DFT results

TASK run on Pb2CdSnTe4 (R3m), ε_[0001] = -0.5%, uniaxial finished: theoretical direct band gap = 1.347 eV
MN12-SX run on RaPtCl6 (R-3m), under biaxial strain of -0.75% in the (0001) plane finished: theoretical direct band gap = 3.271 eV, median optical transition energy = 9.443 eV
HSE06 run on Li2ZnGeO4 (I-42m) finished: theoretical direct band gap = 4.913 eV, hole effective mass (harmonic mean over directions) = 1.746 m_0
TASK run on Li2Ba2SbBi (P-6m2), +4.5% shear strain between [0001] and [11-20] finished: theoretical direct band gap = 1.824 eV
PBEsol run on Ba5Bi2OSe (P4/mmm) finished: theoretical direct band gap = 0.395 eV
PBEsol run on Li9NO3 (Pm-3m) finished: theoretical direct band gap = 3.043 eV
HSE06 run on ordered Sn0.5Si6.5Pb (P-42m), under biaxial strain of -1.2% in the (001) plane finished: theoretical direct band gap = 0.173 eV
WC run on ferruccite (NaBF4) (Cmcm) finished: theoretical direct band gap = 8.401 eV
r2SCAN run on BaSF6 (C2) finished: theoretical direct band gap = 4.846 eV
PBEsol run on Pb2Hg6Se4Te3S (Fmm2), lattice parameters set to Pb2Cd6Se4Te3S values finished: theoretical direct band gap = 0.343 eV
CAM-B3LYP run on Cd5Zn3S7Te (Cm) finished: theoretical direct band gap = 4.624 eV
r²SCAN0 run on BaLa2O4 (Cmcm), ε_[100] = +1.5%, uniaxial finished: theoretical direct band gap = 5.112 eV
HSE06+D3(BJ) run on Zr2SnSSe5 (Cm), +1.6% biaxial strain in the (001) plane, other dimensions held finished: theoretical direct band gap = 0.985 eV
HSE06 run on Cd4Se3Te (R3m) finished: theoretical direct band gap = 0.918 eV
rVV10 run on C2H7ClN4O4Se (P-1) finished: theoretical direct band gap = 2.655 eV
HSE06 run on SbAl7P2As6 (Pm) finished: theoretical direct band gap = 1.009 eV
HSE06 run on MgIn2ZrN4 (Pmm2) finished: theoretical direct band gap = 1.786 eV
rev-vdW-DF2 run on Ca3SnO5 (I4/mcm) finished: theoretical direct band gap = 1.300 eV
HSE06 run on Cs3SbO4 (Imm2) finished: theoretical direct band gap = 4.396 eV
HSE06 run on Al6BAs7 (R3m) finished: theoretical direct band gap = 1.088 eV
r²SCAN+D3(BJ) run on C2H3N (P21/c) finished: theoretical direct band gap = 7.214 eV
HSE06 run on MgBeZn4S6 (Cm) finished: theoretical direct band gap = 3.865 eV, hole effective mass (harmonic mean over directions) = 0.570 m_0
GW (G0W0 from PBE) run on CoAsS (P213) finished: theoretical direct band gap = 1.417 eV
HSE06 run on CdHg3Mg4S2Se6 (Cm), +2% uniaxial deformation along [010], cell otherwise fixed finished: theoretical direct band gap = 1.129 eV, elastic strain energy = 2.439 meV per atom, uniaxial normal stress (compression negative) = 1.480 GPa
LDA run on InGaAl5P7 (R3m), under biaxial strain of -1% in the (0001) plane finished: theoretical direct band gap = 1.408 eV
HSE06 run on Cd6S2SeTe3 (P3m1) finished: theoretical direct band gap = 0.884 eV
rev-vdW-DF2 run on Ba2SBr2 (R-3m) finished: theoretical direct band gap = 3.385 eV
PBEsol run on C2Cl3N (Cmc21), at a pressure of 3 GPa finished: theoretical direct band gap = 4.300 eV
LDA run on CaTiGe2O7 (C2) finished: theoretical direct band gap = 3.217 eV
HSE06 run on Rb3VTe4 (I-43m), lattice parameters set to K3VTe4 values finished: theoretical direct band gap = 1.448 eV, stiffness matrix element C11 = 34.85 GPa, stiffness matrix element C12 = 9.33 GPa, stiffness matrix element C44 = -3.41 GPa
r2SCAN run on Al7NSb6 (I-4m2) finished: theoretical direct band gap = 0.918 eV
HSE12s run on GeC2N4 (Pn-3m) finished: theoretical direct band gap = 5.732 eV